formula	symmetry	system	functional	remark	result
Pt(CH3)2(CO)2* → Pt(CH3)2(CO)* + CO* on Pt(111)	-	-	optB88-vdW//rev-vdW-DF2	this method puts whole depositions too far uphill	ΔE of reaction with adsorbates at infinite separation -0.23 eV
cubic ZnTe	-	substitutional Bi impurity at the Te site	HSE06 hybrid DFT	not checked against measurements	zero-phonon line (ZPL) for electron capture at q = 0 1.76 eV; E_rel (e⁻ capture at q = 0) 0.30 eV; mean energy of the phonons coupled to electron capture by a center of charge 0 20 meV; lower bound on the Huang–Rhys factor S for electron capture in charge state 0 14.7; classical barrier for electron capture by multiphonon emission at a center of charge 0 1.77 eV; Eem (radiative e⁻ capture, initial charge 0) 1.46 eV
(100) crystal plane of beta-phase ZrF4, as a surface	-	reaction Zr(OiPr)4* → Zr vacancy + Zr(OiPr)4(g) at a top Zr atom (originally bonded to 6 F), 1.54 nm² cell	rev-vdW-DF2//r2SCAN+rVV10	not checked against measurements; a state may be metastable	desorption energy of the etching product 3.49 eV
vacant O site near the interface of the Hf0.5Zr0.5O2/SiO2 stack on the (001) face of Si	-	1.3 Å into the amorphous SiO2 from interface 4, the lower (001) face of Si against SiO2, at a site bonded to 2 Si	HSE06 hybrid DFT	one site in one model; this method missed its lab check	effective U for charge state +1 -1.15 eV
rhombohedral BaTiO3	-	substitutional N impurity at the O site, in the growth that favours it most, with chemical potentials relative to the elements of -1.03 eV for N and -4.12 eV for O	r2SCAN with HSE06 band edges	not checked against measurements	E_form at the VBM (q = +4) -3.40 eV; E_form at the VBM (q = +3) -2.32 eV; E_form at the VBM (q = +2) -0.82 eV; E_form at the VBM (q = +1) 0.67 eV; E_form at the VBM (q = 0) 2.21 eV; E_form at the VBM (q = -1) 3.88 eV
LaAlO3 glass	-	one Kr atom, at one cell's bottleneck, centred 1.93 Å from the nearest atom of the undisturbed glass, closest contact Kr to O 2.66 Å, at the transition state	r2SCAN+rVV10	a learned potential made the glass; bonds of the glass change	Bader charge on Kr 0.01 e; maximum atomic displacement of the glass 0.91 Å; glass-network distortion energy ΔE_dist 1.46 eV; strain energy remaining after removal of the gas 0.21 eV
reaction of RuCl2(CO)3 with HCOOH to form Ru(HCOO)Cl(CO)3 and HCl in the gas phase	-	-	transition-state theory with Eckart tunneling on PW6B95-D3(BJ)//ωB97X-D3(BJ)	the same calculation in ωB97M-V missed its lab check on rates; overstated, as the saddle lies below the reactants	common logarithm of the high-pressure limiting rate coefficient in cm³ molecule⁻¹ s⁻¹ at 100 °C -11.8; common logarithm of the high-pressure limiting rate coefficient in cm³ molecule⁻¹ s⁻¹ at 200 °C -12.5; common logarithm of the high-pressure limiting rate coefficient in cm³ molecule⁻¹ s⁻¹ at 300 °C -12.9; common logarithm of the high-pressure limiting rate coefficient in cm³ molecule⁻¹ s⁻¹ at 400 °C -13.2
wurtzite GaN	-	substitutional As impurity at the N site adjacent to a substitutional B impurity at the Ga site, charge +1, Cs symmetry, local vibrational mode: the 2nd highest of 7	r2SCAN meta-GGA	-	vibrational frequency in the harmonic approximation 805 cm-1; harmonic vibrational frequency with the defect's ¹¹B replaced by ¹⁰B 828 cm-1
m-HfO2(-111) fluorinated to 18.3 F per nm²	-	ligand transfer F* + SiBr4 → Br* + SiFBr3, which hands Br to a top Hf atom (originally bonded to 5 F and 3 O), 1.31 nm² cell	RPBE//r2SCAN+rVV10	not checked against measurements; the product has a lower form; the starting site has a lower form; the surface is metastable, as it has a lower form	energy of reaction between the separated reactants and the separated products 1.46 eV; ΔE_des of the gaseous product -0.40 eV
antiferrodistortive SrTiO3	-	missing Ti atom, net spin 1 μB at charge -3 and 0 μB at charge -4	r2SCAN meta-GGA	one charge is never the lowest (negative U); one charge would lose its carrier to a band; depends on the cell's size; may include a distortion of the host itself; such energies were too low in their lab check	vertical emission energy for radiative capture of an electron by the defect in charge state -3 0.88 eV; vertical hole photoionization energy of the defect in charge state -3 1.43 eV
rutile GeO2	P4_2/mnm	missing O atom, net spin 0 μB at charge +2 and 1 μB at charge +1	HSE06 + one-dimensional multiphonon theory	one charge is never the lowest (negative U); from an extrapolated curve; near or past the s-wave limit, so it only shows fast capture; such values missed their lab check badly, and real capture can be far faster	direct nonradiative multiphonon electron capture cross section at T = 300 K, initial charge state +2 6.4e-12 cm²; direct nonradiative multiphonon electron capture cross section at T = 150 K, initial charge state +2 1.4e-11 cm²; direct nonradiative multiphonon electron capture cross section at T = 450 K, initial charge state +2 3.8e-12 cm²; electron capture coefficient Cn at 300 K by direct multiphonon capture, initial charge state +2 0.00014 cm³/s; activation energy of the electron capture cross-section near 300 K, charge state +2 -0.03 eV
the reactant complex of the gas-phase protolysis WBr5 + PH3 → W(PH2)Br4 + HBr	-	doublet	r2SCAN-D4//ωB97X-D3(BJ)	not checked against measurements; strong spin-orbit coupling is left out	H − H(separated reactants) at 298 K -68.7 kJ/mol
reaction Ir(cod)(Cp)* → Ir(cod)* + (Cp)* on Ir(111) precovered with 5.6 CO per nm²	-	1.61 nm² cell, cod: 1,5-cyclooctadiene	harmonic transition-state theory on RPBE//rev-vdW-DF2	the path may rise further; only an estimate, as no saddle converged; may be too fast, as any rise to the separated fragments isn't counted; the reactant is unbound in this method, so this means little	log10 of the forward rate coefficient in s⁻¹ at 200 °C 4.9; log10 of the forward rate coefficient in s⁻¹ at 300 °C 6.1; log10 of the forward rate coefficient in s⁻¹ at 400 °C 6.9
W2C	P-31m	N diffusing interstitially, at rest N takes a site of C and pushes that atom out, in the fastest direction, within the (001) plane	r2SCAN + harmonic transition-state theory	not checked against measurements; the lowest interstitial has a host atom off its site, which may take a high barrier to reach; in the undisturbed crystal it would dissolve less, bind to vacancies more strongly and perhaps move faster; one saddle of the network is mostly a move of host atoms, with an assumed prefactor; most of the impurity would be trapped at vacancies, so a measured diffusivity would be lower; reaching this path from the most stable site may cost more	log₁₀ D (D in m²/s) at 100 °C -20.4; log₁₀ D (D in m²/s) at 400 °C -14.6; log₁₀ D (D in m²/s) at 800 °C -11.9; diffusion activation energy Q (from the slope of the Arrhenius plot at 400 °C) 0.96 eV; log₁₀[D₀/(m² s⁻¹)] at 400 °C -7.4
Br-adsorbed InP(110) (θ = 5.4 Br/nm², initially adsorbate-free surface)	-	removal of one surface atom as InBr(g), 1.47 nm² cell	HSE06//r2SCAN+rVV10	not checked against measurements; a rebuilt layer, which a real surface needn't reach; an upper bound	ΔE_rem (minimum over sites found, any ligands supplied by the surface) 2.28 eV
reaction Hf(N(CH3)2)2(NH3)* → Hf(HN(CH3)2)(N(CH3)2)(NH2)* on Hf/N-terminated HfN(100)	-	-	RPBE//rev-vdW-DF2	this method puts whole depositions too far uphill	ΔE of reaction with adsorbates at infinite separation -0.30 eV
Al8SbAs7	F-43m	substitutional Pd impurity at the Al site, an ordered alloy, on the 16e site with 3 As + 1 Sb neighbours at a mean 2.49 Å	HSE06 hybrid DFT	less sure for a partly filled d or f shell; a charge may not be stable; a lower state may be missing	(−2/−1) double acceptor level above the valence band 1.55 eV; (−2/−1) double acceptor level below the conduction band 0.11 eV
amorphous Ga-Zn-O with Ga:Zn = 1:5	-	Zn atom (neighbours O at 1.86, 1.90 and 1.99 Å; nearest metal Zn at 2.85 Å; 2.22 Å from the defect) at an O vacancy (charge +2; the missing O was bonded to 1 Ga and 3 Zn; nearest metals Zn at 2.2 Å, Zn at 2.4 Å, Zn at 2.8 Å, Ga at 2.9 Å and Ga at 3.1 Å)	LAK ΔSCF on r2SCAN geometries	not checked against measurements; a learned potential made the glass; includes a lasting rearrangement of the glass; without the cell's charged background, about 0.2 eV higher per unit of positive charge	ΔEB(Zn 2p) with respect to the pristine-film Zn average 1.36 eV
amorphous In-Ga-O with In:Ga = 2:1	-	O atom (bonded to 1 In and 2 Ga; 3.06 Å from the defect) at an O vacancy holding one H (charge +1; as H on metal; the missing O was bonded to 2 In and 2 Ga; nearest metals Ga at 2.0 Å, In at 2.0 Å, In at 2.2 Å, Ga at 2.5 Å and Ga at 3.7 Å)	HSE06 on r2SCAN geometries	such values missed their lab check; a learned potential made the glass	NQCC C_Q for ¹⁷O 4.15 MHz
Br-terminated Si(111) with one Br per top-layer Si atom	-	etch step (*Si)3SiBr + Cl(g) → Si-Cl-Si, with the radical bridging the two atoms whose bond has parted (Cl• breaking the Si-Si back bond), 1.15 nm² cell	HSE06-D3(BJ)//r2SCAN+rVV10	not checked against measurements; without the halogen atom's spin-orbit coupling	lowest reaction energy found among the sites, separated reactants to product 0.46 eV
monoclinic Ga2O3	-	substitutional Li impurity at the Ga site adjacent to a substitutional Sn impurity at the Ga site, in its lowest form at each charge	HSE06 hybrid DFT	the supercell may bias an open shell's anisotropy; not checked against measurements	ΔEf (q = 0) at a hydrostatic volume change ΔV/V0 = -1.5% 143 meV; ΔEf (q = 0) at a hydrostatic volume change ΔV/V0 = +1.5% -150 meV; formation energy at -2% (001) biaxial strain relative to the unstrained crystal, q = 0 235 meV; formation energy at +2% (001) biaxial strain relative to the unstrained crystal, q = 0 -291 meV; ΔEf (q = 0) at -1% strain under uniaxial stress along [100] 34 meV; ΔEf (q = 0) at +1% strain under uniaxial stress along [100] -35 meV
clean (0001) surface of Ti	-	reaction N2H4 → NHNH2* + H* (dissociative adsorption), 1.19 nm² cell	RPBE//r2SCAN+rVV10	not checked against measurements; its electronic state is in doubt; may bind too weakly, as it quenches the slab's magnetism in r2SCAN+rVV10; r2SCAN+rVV10's magnetism here may be an artefact	E_ads before reaction (negative = bound) -0.79 eV
W	Im-3m	randomly placed Nb atoms on W sites, 12.0 per 100 lattice sites	DFT (PBEsol)	-	shortest Nb–Nb distance 2.74 Å; minimum interatomic distance r_min for Nb-W pairs 2.71 Å; shortest W–W distance 2.68 Å
alpha-Al2O3	R-3c	substitutional Cl impurity at the O site adjacent to a substitutional Ge impurity at the Al site, charge -1, spin 1/2, about C1 symmetry, nucleus: Cl with 3 Al at 2.12 to 2.22 Å and 1 Ge at 2.65 Å, part of the defect, 2.65 Å from the atom with the most spin	r2SCAN on HSE06 geometries	the isotropic part lacks core polarization; in a test radical the isotropic part was over 25% off the all-electron value	isotropic hyperfine parameter A_iso of chlorine-35 38.0 MHz; anisotropic ³⁵Cl hyperfine parameter b (A∥ = a + 2b) 4.52 MHz
CH3CH2I* dissociating to CH3CHI* + H* on Rh(111) at 2.5 Me-amd/nm²	-	1.57 nm² cell, Me-amd: N,N'-dimethylacetamidinate	harmonic transition-state theory on RPBE//rev-vdW-DF2	the barrier may be too high, as the path starts above the reactants' lowest state; the reactant is unbound in this method, so this means little	log10 of the forward rate coefficient in s⁻¹ at 200 °C -6.7; log10 of the forward rate coefficient in s⁻¹ at 300 °C -3.6; log10 of the forward rate coefficient in s⁻¹ at 400 °C -1.3
the reaction Si3H8* → SiH3SiH2SiH2* + H* on Ru/Si-terminated CsCl-type RuSi(110) precovered with 7.2 Cl per nm²	-	0.97 nm² cell	r2SCAN+rVV10//rev-vdW-DF2	the same calculation in rev-vdW-DF2 missed its lab check on clean surfaces' barriers; the surface itself rearranges; the layer rearranges into a higher form than its reference, and a lower one may exist; it may split as it lands; the barrier may be too high, as the path starts above the reactants' lowest state; the saddle has no imaginary mode on a rigid slab; the saddle is mainly another motion than the bond's breaking	intrinsic activation energy of the surface step, from the adsorbed reactant 1.17 eV
zircon (ZrSiO4)	-	substitutional La impurity at the Zr site adjacent to a substitutional La impurity at the Zr site, charge +2, spin 2, about C2 symmetry, nucleus: O with 1 Si at 1.60 Å, 1 Zr at 2.15 Å and 1 La at 2.46 Å, 2.4 Å from the atom with the most spin, mean of 2 alike	r2SCAN on HSE06 geometries	the defect's images may have set the spin's place	nuclear quadrupole coupling constant of ¹⁷O 3.58 MHz; N↑ − N↓ in the atom's Voronoi cell 0.122 electrons
otherwise H-saturated Ge(001)(2×1)	-	reaction BCl2* + H* → BCl* + HCl(g) (elimination from an adsorbed fragment; the group's Cl leaves with the other site's H, and its B atom bonds to that site) at the two atoms of one dimer (Ge-BCl2 and Ge-H), 2.56 nm² cell	rev-vdW-DF2//r2SCAN+rVV10	not checked against measurements; other bonds change too	reaction energy to the separated products 2.06 eV; reaction energy with products still adsorbed 1.84 eV; energy of desorption of the gaseous product 0.22 eV
GeS2 glass	-	one CH4 molecule, at one cell's bottleneck, in a ring of 12 Ge and 12 S atoms, centred 2.61 Å from the nearest atom of the undisturbed glass, closest contact H to S 2.55 Å, at the transition state	r2SCAN+rVV10	a learned potential made the glass	Bader charge q_mol of the molecule -0.02 e; maximum intramolecular bond length d_max 1.093 Å; maximum atomic displacement of the glass 0.56 Å; glass-network distortion energy ΔE_dist 0.25 eV
amorphous In-Zn-O with In:Zn = 5:1	-	mean spectrum of 8 random O atoms, defect-free, quenched sample 4, 1 eV broadening, energy scale calibrated to ZnO's measured peak	LAK with a full core hole on r2SCAN geometries	such values missed their lab check; a learned potential made the glass	O K-edge onset energy (σ = 0.25 Mb) 531.35 eV; normalized first moment of the O K-edge XAS spectrum over 528–548 eV 538.14 eV; O K-edge XAS peak position (1st of 2 peaks) 533.3 eV; O K-edge absorption peak energy (2nd of 2 peaks) 537.4 eV
amorphous In-Ga-O with In:Ga = 1:5	-	O atom (neighbours Ga at 1.90 Å (which has 4 O), Ga at 1.93 Å (4 O), Ga at 1.97 Å (4 O); 1.5 Å from the defect) at an O vacancy (charge +2; the missing O was bonded to 3 Ga; nearest metals Ga at 1.4 Å, Ga at 2.2 Å, Ga at 2.4 Å, Ga at 3.4 Å and Ga at 3.5 Å), 1 eV broadening, energy scale calibrated to ZnO's measured peak	LAK with a full core hole on r2SCAN geometries	not checked against measurements; a learned potential made the glass; the structure isn't a minimum in HSE06; includes a lasting rearrangement of the glass	X-ray absorption cross-section σ at O K-edge peak 1 of 2 1.33 Mb; O K-edge XAS intensity at the top of peak 2 of 2 (as a cross section) 0.37 Mb
transition state of the gas-phase ligand exchange PtH(CH3)2Cp + SiH4 → PtH2(CH3)Cp + SiH3CH3	-	singlet path	ωB97X-D3(BJ)	-	distance between the Si and C atoms of the bond being made 2.29 Å; BO_Mayer(Si–C) of the forming bond 0.51